Simulation summary

Task: estimate the LAK on r2SCAN geometries result for a Zn atom (bonded to 4 O; 2.61 Å from the defect) at interstitial H (charge -1; as a hydroxyl; nearest metals Zn at 2.3 Å, Zn at 2.5 Å, Zn at 2.6 Å, Zn at 2.6 Å and Ga at 2.8 Å) in amorphous Ga-Zn mixed oxide with a molar Ga-to-Zn ratio of 1:1 (remark: such values missed their lab check; a learned potential made the glass; metals trap two of the electrons; the sign means little, as η is near 1).
Answer: quadrupole coupling C_Q of ⁶⁷Zn 26.8 MHz

Q: What does HSE06 on r2SCAN geometries give for a Zn atom (bonded to 4 O; 3.46 Å from the defect) at an O vacancy holding one H (charge +1; as H on metal; the missing O was bonded to 1 In, 1 Ga and 2 Zn; nearest metals Zn at 1.8 Å, Zn at 1.9 Å, In at 2.2 Å, Ga at 2.3 Å and Zn at 3.4 Å) in amorphous 2:1:3 indium-gallium-zinc oxide (remark: such values missed their lab check; a learned potential made the glass)?
A: The quadrupole coupling C_Q of ⁶⁷Zn is 23.9 MHz.

Q: What does HSE06 on r2SCAN geometries give for a Zn atom (bonded to 5 O; 2.45 Å from the defect) at two interstitial H from a split H2 (charge 0; as one H on metal and a hydroxyl; the metals nearest to either H are Zn at 1.6 Å, Zn at 1.7 Å, Zn at 2.5 Å, Zn at 2.5 Å and In at 2.7 Å) in amorphous In-Zn mixed oxide with a molar In-to-Zn ratio of 1:3 (remark: such values missed their lab check; a learned potential made the glass; includes a lasting rearrangement of the glass)?
A: The quadrupole coupling C_Q of ⁶⁷Zn is 13.0 MHz.

Q: What does r2SCAN give for a Zn atom (bonded to 5 O at 2.01 to 2.36 Å) in amorphous 1:3:6 indium-gallium-zinc oxide (melt-quench model no. 5, without defects) (remark: such values missed their lab check; a learned potential made the glass)?
A: The quadrupole coupling C_Q of ⁶⁷Zn is 16.5 MHz and the field-gradient asymmetry η is 0.28.

Task: estimate the HSE06 on r2SCAN geometries result for a Zn atom (bonded to 4 O and 1 H; to 4 O without the defect; 1.97 Å from the defect) at interstitial H (charge -1; as H on metal; nearest metals Zn at 1.6 Å, Zn at 2.0 Å, Zn at 2.4 Å, Ga at 2.5 Å and Ga at 2.9 Å) in amorphous Ga-Zn mixed oxide with a molar Ga-to-Zn ratio of 1:2 (remark: such values missed their lab check; a learned potential made the glass; usually not the lowest form at this charge; includes a lasting rearrangement of the glass).
Answer: quadrupole coupling C_Q of ⁶⁷Zn -26.8 MHz

Task: estimate the r2SCAN result for a Zn atom (bonded to 4 O at 1.94 to 2.15 Å) in amorphous Ga-Zn oxide (Ga:Zn = 1:5) (defect-free, quenched sample 3) (remark: such values missed their lab check; a learned potential made the glass).
Answer: quadrupole coupling C_Q of ⁶⁷Zn 16.9 MHz and field-gradient asymmetry η 0.82

Task: estimate the HSE06 on r2SCAN geometries result for a Zn atom (bonded to 4 O; 2.85 Å from the defect) at an O vacancy (charge +2; the missing O was bonded to 3 Zn; nearest metals Zn at 2.1 Å, Zn at 2.2 Å, Zn at 2.8 Å, Zn at 2.8 Å and Zn at 3.2 Å) in amorphous In-Zn mixed oxide with a molar In-to-Zn ratio of 1:2 (remark: such values missed their lab check; a learned potential made the glass; the sign means little, as η is near 1).
Answer: quadrupole coupling C_Q of ⁶⁷Zn -21.8 MHz

Q: What does LAK on r2SCAN geometries give for a Zn atom (with a share of the trapped electrons; neighbours O at 1.96, 2.02 and 2.04 Å; nearest metal In at 2.55 Å; 2.52 Å from the defect) at an O vacancy holding one H (charge -1; as H on metal; the missing O was bonded to 4 Zn; nearest metals Zn at 1.9 Å, Zn at 1.9 Å, Zn at 2.0 Å, Zn at 2.5 Å and In at 3.0 Å) in amorphous In-Zn oxide (In:Zn = 1:5) (remark: such values missed their lab check; a learned potential made the glass; it may ionize in a larger cell; metals trap two of the electrons, and in HSE06 such forms are almost never as stable as charge +1)?
A: The quadrupole coupling C_Q of ⁶⁷Zn is -18.5 MHz and the field-gradient asymmetry η is 0.58.